DFT results

Compound; System; Functional; Remark; Result
isolated neutral Hf–Tl diatomic system; lowest electronic state found, relative to the separate atoms; scalar-relativistic PBE0; "not checked against measurements; lacks spin-orbit coupling, which matters here"; "interaction energy at a separation of 1.2 Å 134.8 eV; interaction energy at a separation of 1.3 Å 89.10 eV; interaction energy at a separation of 1.4 Å 59.62 eV; interaction energy at a separation of 1.5 Å 40.28 eV; interaction energy at a separation of 1.6 Å 27.30 eV; interaction energy at a separation of 1.8 Å 11.98 eV"
isolated neutral Tc–Re diatomic system; lowest electronic state found, relative to the separate atoms; scalar-relativistic LDA; "not checked against measurements; lacks spin-orbit coupling, which matters here"; "interaction energy at a separation of 1.1 Å 128.4 eV; interaction energy at a separation of 1.2 Å 74.31 eV; interaction energy at a separation of 1.3 Å 40.94 eV; interaction energy at a separation of 1.4 Å 20.55 eV; interaction energy at a separation of 1.5 Å 8.269 eV; interaction energy at a separation of 1.6 Å 1.058 eV"
isolated neutral Re–Tl diatomic system; lowest electronic state found, relative to the separate atoms; scalar-relativistic r2SCAN; "not checked against measurements; lacks spin-orbit coupling, which matters here"; "interaction energy at a separation of 1.2 Å 143.3 eV; interaction energy at a separation of 1.3 Å 94.75 eV; interaction energy at a separation of 1.4 Å 63.27 eV; interaction energy at a separation of 1.5 Å 41.95 eV; interaction energy at a separation of 1.6 Å 27.80 eV; interaction energy at a separation of 1.8 Å 11.40 eV"
isolated neutral Re–Ir diatomic system; lowest electronic state found, relative to the separate atoms; scalar-relativistic r2SCAN; not checked against measurements; interaction energy at a separation of 1 Å 292.9 eV